Simulation summary

Al(CH3)3/RhAl(110) adsorption system (Al/Rh-terminated, 7.9 CH3/nm² preadsorbed), 1.01 nm² surface supercell by rev-vdW-DF2 (remark: this method missed its lab check on clean surfaces; an adsorbed state may be short-lived) => adsorption energy (negative if bound) -0.53 eV
monoclinic HfO2, Sr–vacancy defect pair (Sr_Hf–V_O), charge 0, on the O site with 3 Hf at 2.04 to 2.14 Å, atom: O with 2 Hf at 1.95 to 2.05 Å and 1 Sr at 2.27 Å, 2.3 Å from the defect by r2SCAN ΔSCF (remark: such values missed their lab check) => core-level O 1s binding-energy shift (relative to the same site in the perfect crystal) -0.72 eV, core-level O 1s binding-energy shift (relative to the mean over O's sites in the perfect crystal) -0.96 eV, initial-state part of the O 1s shift (relative to the same site in the perfect crystal) -0.76 eV, final-state (screening) part of the O 1s shift (relative to the same site in the perfect crystal) 0.04 eV
amorphous In-Zn-O with In:Zn = 2:1, In atom (bonded to 5 O; 2.57 Å from the defect) at interstitial H (charge +1; as a hydroxyl; nearest metals In at 2.5 Å, In at 2.6 Å, Zn at 2.7 Å, In at 2.8 Å and Zn at 2.9 Å) by HSE06 on r2SCAN geometries (remark: such values missed their lab check, which had only other elements; a learned potential made the glass) => quadrupole coupling C_Q of ¹¹⁵In 170 MHz
amorphous InGaZnO_x (In/Ga/Zn molar ratio 10/1/1), In atom (neighbours O at 2.05, 2.05, 2.23, 2.28, 2.38 and 2.40 Å; nearest metal Ga at 3.10 Å), quenched sample no. 7, free of defects by LAK ΔSCF on r2SCAN geometries (remark: not checked against measurements; a learned potential made the glass) => core-level In 3d binding-energy shift (relative to its element's mean in the defect-free film) 0.20 eV
alpha-Al2O3, Rh interstitial defect (Rh_i), charge-state-specific ground-state geometry by r2SCAN (remark: not checked against measurements) => relaxation volume (charge +2, Fermi level at the valence band top) 17.1 Å³, relaxation volume (charge +2, Fermi level at the conduction band bottom) 33.1 Å³
p(2×2) asymmetric-dimer phase of bare Ge(100), band of the C-C stretch of CH3 bonded to C (mixed with the N-C stretch of CH2 bonded to C and N; the 3rd highest in wavenumber of 3 such; one mode per cell) at the reacting site after the step Hf(NEtMe)4 → Hf(NEtMe)3* + NEtMe*, 1.3 nm² supercell by PBEsol (remark: not checked against measurements; another conformer than in r2SCAN+rVV10; the product may have lower forms) => infrared intensity (per cell, field normal to the surface) 14 km/mol
Ir(hfac)(CO)2 adsorbed on Ir(111) precovered with 11.2 Al per nm², 1.61 nm² cell, hfac: hexafluoroacetylacetonate by rev-vdW-DF2 (remark: the surface itself rearranges; it may split as it lands; the search may have missed a lower arrangement of the layer) => net Bader charge on the adsorbate -4.07 e, work function change on adsorption 0.29 eV, highest harmonic wavenumber of the adsorbate 3103 cm-1
Hf(HF)(NH)F3* → Hf(NH)F3* + HF* on Hf/N-terminated HfN(100) by RPBE//rev-vdW-DF2 (remark: freeing the products takes more than this barrier; a reactant or product has no intact minimum) => activation barrier from the adsorbed reactant 0.21 eV
pre-abstraction complex for HfI4 + SiCl3 → HfI3 + SiCl3I (gas phase), calculated as a doublet by PW6B95-D3(BJ)//ωB97X-D3(BJ) (remark: not checked against measurements; strong spin-orbit coupling is left out) => enthalpy at 298 K relative to the separated reactants -47.6 kJ/mol
clean GaN(10-10) surface, O atom (bonded to H and C, and to Ga of the surface; donating an H bond to N) of intact adsorbed iPrOH, adsorbate coverage of 1.01 per nm² by r2SCAN ΔSCF on r2SCAN+rVV10 geometries (remark: its lab check passed, but had no case like this; at best metastable, as a reacted form is lower) => core-level O 1s binding energy (from the vacuum level of the adsorbate-free surface, calibrated to one measured line) 537.49 eV
amorphous InGaZnO_x (In/Ga/Zn molar ratio 2/1/2), O atom (bonded to 3 In and 1 Ga; 2.98 Å from the defect) at interstitial H (charge -1; as H on metal; nearest metals Zn at 1.6 Å, Ga at 1.8 Å, In at 2.8 Å, In at 3.1 Å and In at 3.3 Å) by r2SCAN (remark: not checked against measurements; a learned potential made the glass; usually not the lowest form at this charge; without the cell's charged background, about 0.2 eV higher per unit of positive charge; with the core hole its sign may differ) => initial-state O 1s binding-energy shift (relative to its element's mean in the defect-free film) -0.15 eV, initial-state O 1s binding-energy shift (relative to the same atom without the defect) 0.04 eV
nickel-containing Σ = 5 (001) twist boundary in face-centred cubic Rh, on Rh sites, solute coverage 1.38 atoms/nm² by PBEsol + Landauer transport (remark: the same calculation in r2SCAN missed its lab check on pure metals' clean boundaries; what a magnetic solute adds depends strongly on the functional; the functionals differ on the solute's moment; may not be converged; its magnetic state is unsure) => specific resistance added to the clean boundary's 0.017 fΩ m², specific resistance 0.438 fΩ m², mean electron reflection probability 50.9 %, Landauer conductance per area 1.162 ×10¹⁵ S/m²
tetragonal ZrO2:Mg,W (P42/nmc, 6.25% Mg and 6.25% W relative to all cations), zero stress, one Zr28Mg2W2O64 special quasirandom structure (SQS) by LDA (remark: not checked against measurements; the tetragonal cell is distorted, and is tetragonal only on average) => shortest edge of the pseudocubic cell 5.024 Å, middle edge of the pseudocubic cell 5.033 Å, longest edge of the pseudocubic cell 5.160 Å
ZnTe, substitutional P impurity at the Zn site (P_Zn), charge state +1 by HSE06 (remark: from a small supercell, whose images affect the defect strongly) => on-site force constant of P (in any direction) 6.1 eV/Å²
2H-MoS2 (space group P63/mmc, No. 194), C–F defect pair (C_S–F_S), 2H polytype, at the measured lattice, charge -1, Cs symmetry, local vibrational mode: the highest of 4 by HSE06 => harmonic wavenumber 747 cm-1
clean monoclinic ZrO2(-111) surface, I atom (bonded to Hf, and to Zr of the surface; I-Hf 2.95 Å, I-surface Zr 3.06 Å) of intact adsorbed HfI4, adsorbate coverage of 0.75 per nm² by r2SCAN on r2SCAN+rVV10 geometries => Bader charge of I (ground state) -0.58 e, Bader charge of I (with the core hole, counting its charge) 0.06 e, adsorbate's gain of Bader electrons with the core hole (which overstates the charge transfer) 0.21
amorphous InGaZnO_x (In/Ga/Zn molar ratio 4/1/1), O atom (bonded to 3 In and 1 Zn; 2.51 Å from the defect) at an O vacancy with one H 2.9 Å away (charge -1; as H on metal; the missing O was bonded to 3 In and 1 Zn; the metals nearest to the vacant site are In at 1.9 Å, In at 2.1 Å, Zn at 2.2 Å, In at 2.2 Å and In at 3.6 Å) by LAK on r2SCAN geometries (remark: such values missed their lab check; a learned potential made the glass; it may ionize in a larger cell; metals trap two of the electrons, and in HSE06 such forms are almost never as stable as charge +1) => quadrupole coupling C_Q of ¹⁷O 4.43 MHz
GaP, Si–H defect pair (Si_Ga–H_i), charge +1, spin 1/2, about C3v symmetry, nucleus: Ga with 4 P at 2.34 to 2.35 Å, 2.34 Å from the atom with the most spin, mean of 3 alike by HSE06 (remark: this charge is never the stable one; the isotropic part lacks core polarization) => principal ⁶⁹Ga hyperfine value (smallest in size) -29.6 MHz, principal ⁶⁹Ga hyperfine value (middle in size) -30.1 MHz, principal ⁶⁹Ga hyperfine value (largest in size) -34.6 MHz
vacuum-separated Hf0.5Zr0.5O2 (100) slab containing 6 cation planes and constructed from the antipolar orthorhombic structure (space group Pbca), indexed using lattice parameters 10.0, 5.2 and 5.1 Å, alternating planes of hafnium and zirconium, uptake of 2 NH3 per 27 Å² cell on each face by PBEsol on r2SCAN+rVV10 geometries (remark: not checked against measurements; the bare film is only metastable) => energy change from the bare film (per NH3 taken up, negative if favorable) -1.225 eV
pristine TiN(100), ordered monolayer of the alcohol C10H5F17O (R-OH → RO* + ½ H2, R = 1H,1H,2H,2H-perfluorodecyl) by optB88-vdW on rev-vdW-DF2 geometries (remark: this kind of calculation missed its lab check) => packing density with the lowest energy per molecule (out of 2.8, 3.2 and 3.74) 3.74 molecules/nm²
wurtzite GaN with Li on 8.33% of the cation sites and Si on 16.7% of the cation sites, stress-free, one quasi-random Ga36Si8Li4N48 cell, lowest unconstrained path found for polarization reversal in 48 formula units by HSE06 on r2SCAN+rVV10 geometries => calculated band gap (at the transition state) 2.2 eV
the gas-phase oxidative addition RhH(CO)3 + N2H4 → RhH(NH2)2(CO)3 by ωB97M-V//ωB97X-D3(BJ) (remark: this method missed its lab check on transition metals' reaction enthalpies) => reaction enthalpy at 298 K -1.4 kJ/mol, Gibbs energy of reaction at 100 °C and 1 bar 55.3 kJ/mol, Gibbs energy of reaction at 200 °C and 1 bar 70.6 kJ/mol, Gibbs energy of reaction at 300 °C and 1 bar 85.6 kJ/mol, Gibbs energy of reaction at 400 °C and 1 bar 100.4 kJ/mol
AlAs (space group F-43m) doped with 6.8×10²⁰ cm⁻³ Mg occupying 3.12% of the Al sublattice, periodically repeated neutral dopants, lattice constants fixed at the undoped r2SCAN values, no SOC by TASK on r2SCAN geometries (remark: not checked against measurements) => dopant scattering potential for holes (rms matrix element times cell volume, between states 0.55 Å⁻¹ apart and 0.17 eV from the band edge) 61 eV Å³
AlSb (space group F-43m) doped with Mg to 1.1×10²¹ cm⁻³ (6.25% substitution of Al), host at its undoped r2SCAN+rVV10 lattice constants, with regularly spaced neutral dopants by r2SCAN (remark: the same calculation in HSE06 missed its lab check) => change from spin-orbit coupling in the optical effective mass (undoped host with as many holes in rigid bands) 28 %
gaseous Pt(C2H5)(CH3)2I(CO) by ωB97X-D3(BJ) => dipole moment 4.83 D
surface step Pt(COD)* → Pt(cyclo[CH2CH2CHCHCH2CHCHCH])* + H* on Pt(111), cod: 1,5-cyclooctadiene by r2SCAN+rVV10//rev-vdW-DF2 (remark: this method puts whole depositions too far uphill) => reaction energy (each species adsorbed separately) 0.07 eV
SiH3N(CH3)2/C54-TiSi2(111) (Si-terminated, Si precoverage 8.8 nm⁻²), 1.36 nm² surface supercell by optB88-vdW//rev-vdW-DF2 (remark: the same calculation in rev-vdW-DF2 missed its lab check on clean surfaces) => adsorption energy (negative if bound) -0.90 eV
CoCl2/CoSi(100) adsorption system (Co/Si-terminated, 3.4 N(CH3)2/nm² preadsorbed), 1.17 nm² surface supercell by RPBE//rev-vdW-DF2 (remark: the same calculation in rev-vdW-DF2 missed its lab check on clean surfaces) => adsorption energy (negative if bound) -1.51 eV, change in adsorption energy from the clean surface (positive if weaker) 1.10 eV
wurtzite AlN (space group P63mc), Ca on Al's site next to Zn on Al's site, charge +1, spin 3/2, about Cs symmetry, nucleus: Zn with 4 N at 1.97 to 2.07 Å, part of the defect, 3.96 Å from the atom with the most spin by HSE06 (remark: a state with opposed spins is lower; the ground state is unsure; the isotropic part lacks core polarization) => principal ⁶⁷Zn hyperfine value (smallest in size) -8.91 MHz, principal ⁶⁷Zn hyperfine value (middle in size) -14.4 MHz, principal ⁶⁷Zn hyperfine value (largest in size) -16.0 MHz
Pca2₁ ZrO2 with Ge on 3.12% and Ce on 3.12% of the cation sites, fully relaxed at zero stress, one Zr30GeCeO64 special quasirandom structure, uniform switching path that exchanges the polar and spacer layers by r2SCAN+rVV10 => volume per cation site (at the transition state) 34.13 Å³, calculated band gap (at the transition state) 2.5 eV
(111) superlattice composed of the perovskites CaTiO3 and CaHfO3, fully relaxed P21/c cell, repeat of 3 + 1 cation layers by r2SCAN+rVV10 (remark: not checked against measurements) => largest displacement of O from its ideal site 0.55 Å
interstitial F atom beneath the ZrSi2(021) surface with Si termination, axes c < a < b, the most weakly bound atom of an adsorbed layer of 4.9 F atoms/nm² (3 per cell), with the others left on the surface, most stable site 2.58 to 5.16 Å deep by BEEF-vdW on rescaled rev-vdW-DF2 geometries (remark: the same calculation in rev-vdW-DF2 missed its lab check on pure metals) => energy relative to F on the surface 2.90 eV